{"compound": "ZnMnSiO₅", "space_group": "P1̄", "system": "neutral silicon vacancy, 32-site supercell", "method": "r2SCAN meta-GGA", "remark": "not the ground state; doubtful", "average nearest-neighbor outward relaxation at the defect site [angstrom]": 0.153, "maximum change in position of a host atom [angstrom]": 0.547}
{"compound": "YPd₄Al₃", "space_group": "R3̄m", "method": "r2SCAN+SOC", "DOS within ~0.4 eV of E_F [states/eV per atom]": 0.384}
{"compound": "Hf₃Ir₂CuAl₃", "space_group": "P6̄2m", "method": "HSE06 hybrid DFT", "remark": "doubtful", "DOS within ~0.2 eV of E_F [states/eV per atom]": 0.140}
{"compound": "Ag₂CrGaF₈", "space_group": "Cmmm", "system": "(0 1 0) surface plane, 7.6-Å-thick slab", "method": "HSE06 hybrid DFT", "mean NN distance [angstrom]": 1.979, "film thickness (nucleus to nucleus) [angstrom]": 6.502, "min. internuclear distance [angstrom]": 1.841}
{"compound": "Ti₂TaNbN₄", "space_group": "I4/mmm", "system": "(1 0 0) surface plane, 8.6-Å-thick slab", "method": "HSEsol", "remark": "doubtful: it includes the strain energy of another functional's geometry", "surface energy γ [J/m²]": 1.55}
{"compound": "SmAu₂Si₂", "space_group": "I4/mmm", "system": "(1 0 0) surface plane, 4.3-Å-thick slab", "method": "GGA-PBEsol", "work function [eV]": 4.15}
{"compound": "half-Heusler MgNiSb", "system": "substitutional cadmium on the magnesium site, 1 of 8 replaced", "method": "PBEsol+DMFT", "largest persistent d-electron local moment in the paramagnet [μ_B]": 0.047, "max. instantaneous d moment [μ_B]": 0.907}
{"compound": "CuAu-ordered CuAlS₂", "system": "substitutional tellurium on the sulfur site, 1 of 32 replaced", "method": "r2SCAN+rVV10", "substitution energy [eV]": 1.74}
{"compound": "Mo₃S₃Br", "space_group": "R3̄", "system": "neutral antisite bromine on the molybdenum sublattice, pure-element reservoirs, 28-atom supercell", "method": "HSE06 hybrid DFT", "remark": "doubtful: it includes the strain energy of another functional's geometry", "formation energy E_f [eV]": 4.61}
{"compound": "inverse Heusler Fe₂CoGe", "system": "(1 1 0) surface plane, 8.0-Å-thick slab", "method": "PBEsol+DMFT", "largest persistent d-electron local moment in the paramagnet [μ_B]": 2.559, "max. instantaneous d moment [μ_B]": 2.767}
{"compound": "HfSe₂", "space_group": "R3̄m", "method": "r2SCAN+D3(BJ)", "incompressibility [GPa]": 34}
{"compound": "Si₁₀C₉Br", "space_group": "P3m1", "system": "mid pair", "method": "r2SCAN meta-GGA", "a [angstrom]": 6.310, "unit cell dimension c [angstrom]": 13.05, "d_min(Br–Br) [angstrom]": 4.470}
{"compound": "CrTiSiN", "space_group": "R3m", "system": "(11-20) surface, 8.7 Å film", "method": "PBEsol+DMFT", "largest persistent d-electron local moment in the paramagnet [μ_B]": 3.805, "max. instantaneous d moment [μ_B]": 3.984}
{"compound": "L10 CoPt", "system": "substitutional manganese on the platinum site, 6.25% Mn doping", "method": "PBEsol+DMFT", "largest persistent d-electron local moment in the paramagnet [μ_B]": 3.657, "max. instantaneous d moment [μ_B]": 3.808}
{"compound": "La₂Ni₃PtGe₄", "space_group": "C222", "system": "substitutional arsenic on the germanium site (site 1 of 3), 1 of 12 replaced", "method": "PET-OMAD-S (machine-learned potential)", "substitution energy [eV]": -0.26}
{"compound": "In2SSeTe", "system": "neutral Se-on-Te antisite in a sheet, 35-atom cell", "method": "HISS", "theoretical max. energy gap near E_F [eV]": 0.329, "theoretical occupied-unoccupied gap [eV]": 0.329}
{"compound": "InAlPSb", "space_group": "P222₁", "system": "substitutional arsenic on the antimony site, 25% As doping", "method": "HSE06 hybrid DFT", "a [angstrom]": 5.961, "cell parameter along the b axis [angstrom]": 5.962, "unit cell dimension c [angstrom]": 5.946, "mean distance between the dopant and its 4 nearest neighbours [angstrom]": 2.580, "lattice volume change on a per-atom basis [%]": -2.779}
{"compound": "CaTi₂Ir₂", "space_group": "I4/mmm", "system": "(1 0 0) surface plane, 4.2-Å-thick slab", "method": "r2SCAN meta-GGA", "mean NN distance [angstrom]": 2.463, "film thickness (nucleus to nucleus) [angstrom]": 2.492, "min. internuclear distance [angstrom]": 2.326}
{"compound": "NbNi₂Al", "space_group": "P6₃/mmc", "system": "(112̄0) surface plane, 10.0-Å-thick slab", "method": "v2-sregTM", "DOS within ~0.2 eV of E_F [states/eV per atom]": 0.768}
{"compound": "Cd₅ZnO₆", "space_group": "C2/m", "system": "(0 1 0) surface plane, 9.8-Å-thick slab", "method": "SevenNet-0 (machine-learned potential)", "surface energy γ [J/m²]": 0.95}
{"compound": "MgNi₄As₂", "space_group": "P4₂/mnm", "system": "(0 0 1) surface plane, 7.3-Å-thick slab", "method": "HSE06 hybrid DFT", "theoretical band gap [eV]": 0.00}
{"compound": "Y2NiZnO6", "space_group": "R-3", "method": "HISS", "theoretical band gap [eV]": 3.24}
{"compound": "Ba₃NiO₄", "space_group": "R3̄c", "system": "substitutional germanium on the nickel site, 1 of 4 replaced", "method": "r2SCAN meta-GGA", "net μ_spin per cell [μ_B]": 6, "maximum spin magnetic moment on a single atom [μ_B]": 1.397}
{"compound": "Nb₂NiS₄", "space_group": "P1̄", "method": "r2SCAN meta-GGA", "DOS within ~0.4 eV of E_F [states/eV per atom]": 0.643}
{"compound": "Al₃BP₄", "space_group": "Cm", "method": "GGA-PBEsol", "volume per atom [Å³/atom]": 18.1}
{"compound": "CsLi2H6N3", "space_group": "Cmcm", "system": "Cd substituting for Li, 25% Cd", "method": "r2SCAN meta-GGA", "a [angstrom]": 8.989, "cell parameter along the b axis [angstrom]": 11.79, "unit cell dimension c [angstrom]": 5.607, "mean distance between the dopant and its 6 nearest neighbours [angstrom]": 2.477, "lattice volume change on a per-atom basis [%]": 14.70}
{"compound": "BeZn₄S₅", "space_group": "I4̄m2", "system": "(1 0 0) surface plane, 7.4-Å-thick slab", "method": "GGA-PBEsol", "mean NN distance [angstrom]": 2.205, "film thickness (nucleus to nucleus) [angstrom]": 6.167, "min. internuclear distance [angstrom]": 2.042}
{"compound": "NiAs-type AlP", "system": "(112̄0) surface plane, 8.9-Å-thick slab", "method": "GGA-PBEsol", "DOS within ~0.4 eV of E_F [states/eV per atom]": 0.218}
{"compound": "Co₆Ga₅Al", "space_group": "Cmmm", "system": "neutral gallium vacancy (site 2 of 3), 36-site supercell", "method": "r2SCAN meta-GGA", "average nearest-neighbor outward relaxation at the defect site [angstrom]": 0.016, "maximum change in position of a host atom [angstrom]": 0.078}
{"compound": "V5Rh4Pd", "space_group": "P4/mmm", "system": "Ni substituting for Rh (site 1 of 2), 12.5% Ni", "method": "r2SCAN meta-GGA", "a [angstrom]": 2.684, "unit cell dimension c [angstrom]": 18.50, "mean distance between the dopant and its 12 nearest neighbours [angstrom]": 2.636, "lattice volume change on a per-atom basis [%]": -1.259}
{"compound": "RbSr₂BiO₅", "space_group": "Immm", "method": "GGA-PBEsol", "arithmetic mean of the Voigt and Reuss shear moduli [GPa]": 43.10, "Young's modulus (Voigt–Reuss–Hill average) [GPa]": 110.7, "Hill-averaged Poisson ratio": 0.284, "polycrystalline longitudinal elastic wave velocity v_l [km/s]": 4.899, "shear sound speed (polycrystalline) [km/s]": 2.691}
{"compound": "CsKZn2As2", "space_group": "P-3m1", "system": "(11-20) surface, 8.4 Å film", "method": "HSE06 hybrid DFT", "CBM depth below vacuum [eV]": 2.11}